DFT results

r2SCAN molecular dynamics run on clean Pt(111) surface, one impact of a neutral 6.8 eV Xe atom, projectile launched 30° from the normal, aimed to miss one top-layer platinum atom by 1.38 Å and another by 1.12 Å, 0 K substrate, depths taken from the highest host atom, negative above it (remark: one trajectory, not a mean) finished: slab kinetic energy at 370.7 fs = 1.68 eV
HSE06 run on beta-Si3N4, substitutional Al on the Si site (Al(Si)), spin state with total moment 1 μB for defect charge 0 and 0 μB for defect charge -1 (remark: from an extrapolated curve; such barriers missed their lab check, and real ones can be far lower) finished: classical h⁺ capture barrier (CCD curve crossing, q_initial = -1) = 0.01 eV, Marcus-theory energy barrier to hole capture, initial charge -1 = 0.01 eV
rev-vdW-DF2 run on elementary step Al(CH3)2ClF* + TiF3* → Ti(CH3)F3* + Al(CH3)ClF* on the Al-terminated (110) surface of γ-TiAl (remark: this method missed its lab check; the saddle is only one stage's, and another may be higher; the barrier may be too low, as DFT didn't follow the whole path; DFT didn't follow the whole path) finished: activation energy E_a (reference: reactants adsorbed separately) = 0.59 eV
r2SCAN run on nonpolar orthorhombic Pbcn polymorph of Hf0.5Zr0.5O2 at an Ti cation fraction of 37.5%, σ = 0, single SQS configuration, Ti12Hf10Zr10O64 (remark: not checked against measurements) finished: E − E_mono = 15.5 meV per formula unit
HSE06 on r2SCAN+rVV10 geometries run on orthorhombic NaTaO3 (space group Pnma) finished: calculated bandgap = 4.3 eV [lab value: band gap 4.0 eV (orthorhombic perovskite)]
RPBE//r2SCAN+rVV10 run on hydroxylated wurtzite ZnO(0001) with 5.6 bridging OH per nm², in which 5.5 OH per nm² have been swapped for Br, reaction OH(surface) + 1/2 Br2(g) → Br(surface) + 1/2 O2(g) + 1/2 H2(g), 1.08 nm² slab cell (remark: not checked against measurements; the polar slab has an unscreened field) finished: average ΔE of reaction over the coverage range from zero to the present coverage = 0.85 eV
RPBE-D3//r2SCAN+rVV10 run on atomic Cl adsorbed on 4H-SiC(0001), with one OH on each top Si atom, areal density of adsorbates: 1.02 nm⁻² (remark: not checked against measurements; a self-trapped state could be lower; the gap nearly closes, so it's sensitive to the cell and method; an idealized termination) finished: E_ads (negative for stable adsorption) = -0.33 eV, energy of adsorption from half an isolated Cl2 molecule = 0.96 eV
PBEsol run on wz-ZnO with Mg on 25% of all cation sites, added plane by plane to adjacent (0001) layers, no external stress, supercell composition Zn36Mg12O48 (remark: the same calculation in r2SCAN+rVV10 missed its lab check) finished: ε_xx^∞ (x ⊥ c) = 4.45, electronic dielectric constant along [0001] = 4.34
HSE06 on r2SCAN geometries run on non-crystalline In–Ga–Zn oxide with [In]:[Ga]:[Zn] = 3:1:1, O atom (bonded to 4 In; 3.08 Å from the defect) at an O vacancy holding one H (charge +1; as H on metal; the missing O was bonded to 2 In, 1 Ga and 1 Zn; nearest metals Ga at 1.9 Å, In at 2.4 Å, In at 2.5 Å, Zn at 2.6 Å and In at 3.4 Å) (remark: such values missed their lab check; a learned potential made the glass) finished: ¹⁷O C_Q = -2.03 MHz
r2SCAN+rVV10 run on Si(100)-(2×1):H with one H on each dimer atom, etch step (*Si)2(*SiH)SiH + Br2(g) → (*Si)2SiHBr + *SiHBr (Br2 breaking the Si-Si dimer bond), 1.18 nm² slab cell (remark: not checked against measurements) finished: adsorption energy of the reactant in the initial state, negative when bound = -0.36 eV, reaction energy with the separated reactants as the zero of energy = -2.66 eV
HSE06 on r2SCAN geometries run on non-crystalline In–Ga–Zn oxide with [In]:[Ga]:[Zn] = 2:3:1, Ga atom (with a share of the trapped electrons; neighbours O at 1.86, 1.90 and 1.96 Å; nearest metal In at 2.72 Å; 3.88 Å from the defect) at interstitial H (charge -1; as a hydroxyl; nearest metals Zn at 2.4 Å, In at 2.5 Å, In at 2.5 Å, In at 2.6 Å and In at 2.9 Å) (remark: such values missed their lab check; a learned potential made the glass; metals trap two of the electrons, and in HSE06 such forms are almost never as stable as charge +1; includes a lasting rearrangement of the glass) finished: ⁷¹Ga quadrupole coupling constant (C_Q) = -16.7 MHz, asymmetry parameter η of the electric field gradient tensor = 0.75
RPBE//rev-vdW-DF2 run on CHOH* → CH* + OH* on the N-terminated ε-TaN(10-11) surface finished: forward activation barrier from the adsorbed reactant = 0.01 eV
PBE0-D3(BJ)/SMD//B3LYP-D4 run on aqueous reaction of water with the SnO2 model cluster Sn(OH)3-OSn(OH)3 that breaks the Sn–O bond, no further explicit waters, etchant at 1 mol/L, hydrolysis (remark: this method missed its lab check; the metal has fewer neighbors than in many solids, so may react far more easily than its film; the metal may hold too few waters; ωB97M-V's barriers on metals are below measured ones; forms with a further bridge, which can be much lower, were left out) finished: activation free energy at 25 °C (largest rise from the reactants or any earlier minimum) = 32.7 kJ/mol, common logarithm of the transition-state theory (TST) rate per bond per second in pure water at 25 °C = 7.1
PBEsol on HSE06 geometries run on SiO2 on the polar faces of 4H-SiC, C vacancy with 3 N in place of 3 Si beside it (charge +3; 3.7 Å into the 4H-SiC from the interface at the Si face (0001) of 4H-SiC; nearest its centre are C at 1.8 Å, N at 2.3 Å and Si at 2.4 Å) in a stack (remark: atoms' shifts narrowly missed their lab check; one small model of the interface; includes a wider rearrangement of the stack; atoms move off their sites) finished: defect-induced initial-state ΔE_B(Si 2p) for one atom at a distance of 3.3 Å from the defect center = 1.29 eV, defect-induced initial-state ΔE_B(C 1s) for one atom at a distance of 3.3 Å from the defect center = 2.29 eV, defect-induced initial-state ΔE_B(Si 2p) for one atom at a distance of 3.4 Å from the defect center = 1.10 eV, defect-induced initial-state ΔE_B(Si 2p) for one atom at a distance of 3.5 Å from the defect center = 1.53 eV, defect-induced initial-state ΔE_B(Si 2p) for one atom at a distance of 3.8 Å from the defect center = 1.14 eV, defect-induced initial-state ΔE_B(Si 2p) for one atom at a distance of 4.3 Å from the defect center = 1.16 eV
rev-vdW-DF2 run on the reaction SiCl3I* → SiCl3* + I* on Ru/Si-terminated CsCl-type RuSi(110) finished: d(Si–I) at the transition state for the bond being cleaved = 2.64 angstrom, TS imaginary mode frequency with a frozen slab (absolute value) = 75 cm^-1, q_ads(TS), net Bader charge = -0.10 e, zero-point energy correction to the forward activation energy = -0.03 eV
one-shot HSE06 on r2SCAN+rVV10 orbitals and geometries run on freestanding 5-cation-layer (010) slab cleaved from bulk C2/m β-Ga2O3, orientation given in the axes of a 12.2 × 3.0 × 5.8 Å cell, both faces clean (remark: not checked against measurements; it may have no barrier to the lower form; only metastable; the k-mesh can miss a band edge) finished: electron affinity E_ea of the termination with the higher vacuum energy, using the bulk conduction band edge = 5.18 eV, EA (bulk band edge, lower-vacuum-level surface) = 4.41 eV
rev-vdW-DF2 on r2SCAN+rVV10 geometries run on phosphosilicate glass with one P to eight Si (modelled as Si32P4O74), reaction P-O + H2 → P-H + H-O of one molecule with one P-O bond, at one 1.55 Å bond picked as typical, with the attacked P bonded to 4 O, and the leaving O to 1 P and 1 Si at an angle of 145° to the bond (remark: the same calculation in r2SCAN+rVV10 missed its lab check on reaction energies; the glass is a bond-switching model) finished: energy change on reaction, starting from the free gas and the gas-free glass (negative when favoured) = 0.42 eV
HSE06 run on ZB GaAs, substitutional H on the As site (H(As)), -2 charge state, H relaxes to an interstitial-like position next to the vacated site (remark: from a small supercell, whose images affect the defect strongly) finished: interatomic distance between H and the closest of the gallium atoms neighboring it or its unrelaxed position = 1.61 angstrom, interatomic distance from H to its 2nd nearest Ga among the neighbours of H and of its original site = 1.89 angstrom, interatomic distance between H and the 3rd through 4th nearest of the gallium atoms neighboring it or its unrelaxed position = 3.05 angstrom, hydrogen–arsenic separation (2 closest As atoms neighbouring H or its initial position) = 3.19 angstrom
PBEsol + Landauer transport run on Ru at the Σ3 (111)[1-10] symmetric tilt grain boundary (coherent twin) in fcc Cu, substituting for Cu, 1.51 solute atoms per nm² (remark: the same calculation in r2SCAN missed its lab check on pure metals' clean boundaries; the solute hardly binds there; the solute's site lies off the boundary plane; may not be converged) finished: additional specific resistance due to the solute = 0.196 fΩ m², ASR (area-specific resistance) = 0.223 fΩ m², average probability of electron reflection = 19.9 %, Landauer–Büttiker conductance per unit area = 0.8924 ×10¹⁵ S/m²
DD-PBE0 on HSE06 geometries run on Si2N2O (space group #36), substitutional Sn on the Si site (Sn(Si)), charge -1, spin 1/2, about C1 symmetry, nucleus: N with 2 Si at 1.68 to 1.69 Å and 1 Sn at 2.05 Å, 2.05 Å from the atom with the most spin (remark: this charge is never the stable one) finished: isotropic part of the nitrogen-14 hyperfine tensor = 20.3 MHz, ¹⁴N anisotropic hyperfine constant b (A∥ = a + 2b) = 2.42 MHz, ¹⁴N nuclear quadrupole coupling constant = -2.05 MHz, atomic spin population (Voronoi partitioning) = 0.048 electrons
a mean-field microkinetic model on r2SCAN+rVV10//rev-vdW-DF2 (worse than guessing on published processes) run on thermal ALD of CuAl2 on Al-terminated θ-CuAl2(001) from Cu(hfac)(vtms), then AlH3(N(CH3)3), doses: 10 Pa for 2 s then 100 Pa for 10 s, with 5 s purges, hfac: hexafluoroacetylacetonate, vtms: vinyltrimethylsilane, SiC5H12 (remark: this model missed its lab check; the model has no sink for the precursor's carbon, so any that stays limits growth; some by-products' volatility is assumed; saturation is unsure, as dense layers rebuild the surface; the cycles deposit an excess of the co-reactant's metal, off the film's composition, with solid C favoured; the co-reactant alone keeps depositing its own metal) finished: net growth per cycle (GPC) of Al at 300 °C = 5.5e+06 atoms/nm², net growth per cycle (GPC) of Cu at 300 °C = 1.6 atoms/nm²
r2SCAN run on α-Al2O3, interstitial Au (Au(i)), total magnetic moment 0 μB for q = +1 and 1 μB for q = 0, metastable configuration at q = +1 (remark: one charge is never the lowest (negative U); this method missed its lab check) finished: (+1/0) defect level above the top of the valence band = 4.61 eV, (+1/0) defect level below the bottom of the conduction band = 2.54 eV
transition-state theory on optB88-vdW//r2SCAN+rVV10 run on amorphous SiO2 with 4.1 OH per nm², reaction O-H* + acetone → O-(acetone·H)*, 1.45 nm² cell, gas at 10 Pa (remark: r2SCAN+rVV10 missed its lab check on sticking probabilities; one patch of a glass that a learned potential made; the slab has a lower form) finished: Arrhenius activation energy of the reaction from the adsorbed state at 250 °C = 1.37 eV, log10[k(250 °C)/s⁻¹] for the adsorbed precursor state reacting = -1.4, common logarithm of the rate coefficient for the reverse process (per second) at 250 °C = 7.4, log10 of the site-normalized forward reaction rate in s⁻¹ at 250 °C, treating the reaction as irreversible = -3.0
LAK with a full core hole on r2SCAN geometries run on non-crystalline In–Ga–Zn oxide with [In]:[Ga]:[Zn] = 2:1:1, O atom (of those within 4 Å) whose 1s level changes most at an O vacancy (charge 0) (remark: such values missed their lab check; a learned potential made the glass; some sites may ionize in a larger cell; some sites include a lasting rearrangement of the glass) finished: shift in the centre of gravity of the O K-edge absorption with respect to the same atom in the absence of the defect, mean across 16 sites = -0.01 eV, O K-edge absorption centroid shift relative to the same atom without the defect, minimum over 16 sites = -0.50 eV, O K-edge absorption centroid shift relative to the same atom without the defect, maximum over 16 sites = 0.43 eV, 1σ scatter of the O K-edge XAS center-of-gravity shift over 16 sites = 0.23 eV, shift in the centre of gravity of the O K-edge absorption with respect to the same atom in the absence of the defect, mean across the 3 sites with 2 In and 1 Ga bonded neighbours = 0.21 eV, shift in the centre of gravity of the O K-edge absorption with respect to the same atom in the absence of the defect, mean across the 4 sites with 2 In and 1 Zn bonded neighbours = -0.05 eV